DFT results

Task: estimate the PET-OMat-S (machine-learned potential) result for sodium lanthanum oxide (NaLaO2) [R-3m, no. 166].
Answer: volume 16.5 A^3/atom

Q: What does PBE+D3 give for a neutral vacant Ga site (Va_Ga) in InGaSe2 [R3m, no. 160] (28-atom supercell, referenced to the pure elements) (remark: doubtful: it includes the strain energy of another functional's geometry)?
A: The defect formation enthalpy ΔHf is 1.98 eV.